Calculations on thermal ALD of NiSi2 on Si-terminated NiSi2(111) from NiCp(NO), then Si2Cl6, then H2 (doses: 10 Pa for 2 s then 100 Pa for 10 s then 100 Pa for 10 s, with 5 s purges) with a mean-field microkinetic model on rev-vdW-DF2 (worse than guessing on published processes) (remark: this model missed its lab check; growth from the precursor alone may be false; the model has no sink for the precursor's carbon, so any that stays limits growth; some by-products' volatility is assumed; saturation is unsure, as dense layers rebuild the surface; no growth of NiSi2, with solid Si3N4 favoured; that may be false, as this functional puts deposition too far uphill) yield a net Ni growth per cycle (100 °C) of 0.00 atoms/nm² and a net Si growth per cycle (100 °C) of 0.00 atoms/nm². Calculations on the reaction BuNH2 → C4H10N* + H* (by N-H scission, opening one of the surface's Si-N bonds; BuNH2 = butylamine) on amorphous Si₃N₄ with surface densities of 4.3 NH₂ and 4.3 NH per nm² (1.16 nm² surface unit cell, gas-phase pressure of 10 Pa) with transition-state theory on r²SCAN+rVV10 (remark: this method missed its lab check on sticking probabilities; its edge-sharing tetrahedra may be unusually reactive; one patch of a glass that a learned potential made; the slab has a lower form; with estimated vibrations) yield a log10 of the prefactor of the reaction from the adsorbed state in s⁻¹ (250 °C) of 13.2 and a log10 of the rate constant of the reaction from the adsorbed state in s⁻¹ (250 °C) of -2.1. Calculations on rutile-structured TiO₂ with 1 aluminum substituted for titanium and 1 interstitially incorporated hydrogen per 8 formula units (most stable configuration found, (110)-oriented film pseudomorphic on SnO₂, P1 symmetry) with DD-PBE0 on r²SCAN+rVV10 geometries (remark: not checked against measurements) yield a theoretical band gap of 3.84 eV. With HSE06 on r²SCAN+rVV10 geometries, we obtain for O-deficient, Dy-doped monoclinic HfO₂ (P21/c), 18.8% of cation sites holding Dy and 4.69% of O sites empty for charge neutrality (zero stress, one Hf₂₆Dy₆O₆₁ special quasirandom structure (SQS)) (remark: not checked against measurements; the polar phase is strongly distorted; 4f levels left out) a highest filled level relative to the polar Pca21 phase's (aligned at the anions) of -0.05 eV and a lowest empty level relative to the polar Pca21 phase's (aligned at the anions) of -0.16 eV. Calculations on the reaction CO2* → CO* + O* on Si-terminated tetragonal MoSi2(112) precovered with 7.3 O per nm² (1.24 nm² cell) with optB88-vdW//rev-vdW-DF2 (remark: the same calculation in rev-vdW-DF2 missed its lab check on clean surfaces' barriers; the layer has a lower arrangement that the search missed; the surface itself rearranges; counts from the reactant's rearranged layer; the top may be too high, as its layer is in a higher form than the reactant's; may include a further rebuilding of the surface; only an estimate, as no saddle converged) yield an energy of the transition state less that on the clean surface, both relative to the gas of -0.69 eV. Calculations on the (0001) surface plane of Co in P6₃/mmc, no. 194 (outermost Co atom of a relaxed 1×1 slab, thickness 15.9 Å, interlayer spacing 1.98 Å at the cleavage plane) with PBEsol yield an outward displacement from the bulk site of -0.04 Å, a lateral displacement from the bulk site of 0.00 Å, a Bader charge of -0.02 e, a shortest Co-Co distance of 2.395 Å and an atomic magnetic moment of 1.73 μB. Calculations on the band of the bend of OH bonded to two Hf (the 2nd highest in wavenumber of 3 such; one mode per cell) at the reacting site after the step OH* + EtSH → SEt* + H2O on (1̄11) facet of monoclinic HfO₂ hydroxylated to 2.3 terminal and 2.3 bridging OH sites per nm² (A_cell = 1.3 nm²) with r²SCAN+rVV10 (remark: not checked against measurements; the product may have lower forms) yield an infrared intensity (per cell, field normal to the surface) of 19 km/mol. Calculations on the first intermediate in the aqueous cleavage of the Si-O bond of Si(OSiH3)(OH)2-OSiH3 (a cluster model of SiO2) by water (helped by H2PO4⁻) (3 further explicit waters, etchant at 1 mol/L, associative path; at this point: adduct) with B3LYP-D4/C-PCM yield a Si-O distance (bond to the leaving group) of 1.661 Å. With HSE06 on r²SCAN geometries, we obtain for an O atom (neighbours Ga at 1.92 Å (which has 4 O), Ga at 1.92 Å (3 O), Zn at 2.00 Å (4 O), Zn at 2.03 Å (5 O); 2.89 Å from the defect) at an O vacancy (charge +1; the missing O was bonded to 1 In, 1 Ga and 1 Zn; nearest metals Zn at 1.7 Å, Ga at 1.9 Å, In at 2.6 Å, Ga at 3.0 Å and Ga at 3.0 Å) in amorphous InGaZnO_x (In/Ga/Zn molar ratio 1/3/2) (remark: a learned potential made the glass; this form is never the stable one in HSE06) a net s spin on the atom (in its PAW sphere) of 0.006 electrons and a net p spin on the atom (in its PAW sphere) of 0.048 electrons. Calculations on the O atom (of those within 4 Å) whose 1s level changes most at an O vacancy holding one H (charge +1) in a-InGaZnO₄ (cooling rate 270 K/ps) with HSE06 ΔSCF on r²SCAN geometries (remark: not checked against measurements; a learned potential made the glass; without the cell's charged background, about 0.2 eV higher per unit of positive charge; some sites include a lasting rearrangement of the glass) yield a core-level O 1s binding-energy shift (relative to its element's mean in the defect-free film, mean over 24 sites) of 0.13 eV, a core-level O 1s binding-energy shift (relative to its element's mean in the defect-free film, lowest of 24 sites) of -0.79 eV, a core-level O 1s binding-energy shift (relative to its element's mean in the defect-free film, highest of 24 sites) of 0.76 eV, a core-level O 1s binding-energy shift (relative to its element's mean in the defect-free film, mean over the 3 sites where it's bonded to 1 Ga and 2 Zn) of -0.32 eV, a core-level O 1s binding-energy shift (relative to its element's mean in the defect-free film, mean over the 3 sites where it's bonded to 2 In and 1 Ga) of 0.37 eV and a core-level O 1s binding-energy shift (relative to its element's mean in the defect-free film, mean over the 3 sites where it's bonded to 2 In, 1 Ga and 1 Zn) of 0.28 eV. Calculations on the reaction Mo(C6H6)* → Mo(cyclo[CCHCHCHCHCH])* + H* on Si-terminated Mo3Si(110) with r²SCAN+rVV10//rev-vdW-DF2 (remark: the same calculation in rev-vdW-DF2 missed its lab check) yield an activation barrier from the adsorbed reactant of 1.75 eV. With transition-state theory on r²SCAN+rVV10, we obtain for MoOCl4 adsorbed on bare NiSi(010), in the setting Pnma, whose b is the shortest axis (1.13 nm² cell, gas at 10 Pa) (remark: not checked against measurements; the slab has a lower form) a log10 of the equilibrium fractional coverage by the intact molecule, ignoring reactions (250 °C) of 0.0.